Calculated properties

Compound & Space group & Case & Theory & Remark & Electron affinity [eV] \\
\hline
BeZn3SeTe3 & Cm & (010) surface, 10.3 Å film & HSE06 & - & 3.11 \\
tetragonal Rb2HgGeSe4 & I-4 & (100) face, slab thickness = 7.7 Å & mBEEF & - & 3.72 \\
monoclinic BiSbSe2Te & P21/m & isolated sheet, 1 ML & r²SCAN+D3(BJ) & - & 4.63 \\
CuHfNS & R-3m & (11-20) surface, 9.0 Å film & r²SCAN & - & 4.06 \\
orthorhombic RbLi2F3 & Immm & (100) face, slab thickness = 3.8 Å & r²SCAN+SOC & - & 0.60 \\
monoclinic Rb4Au2O & C2/m & (010) face, slab thickness = 10.8 Å & GGA-PBEsol & - & 2.00 \\
trigonal UCu2As2 & P-3m1 & (11-20) face, slab thickness = 4.0 Å & HSE12s & doubtful & 3.32 \\
rhombohedral InBP2 & R3m & (11-20) face, slab thickness = 3.6 Å & GGA-PBEsol & - & 4.30 \\